the In2Al2N3P (11-20) surface [P3m1] (5.1 Å film) was studied in HSE06 (remark: doubtful: it includes the strain energy of another functional's geometry), where its surface energy per unit area equals 0.71 J/m2.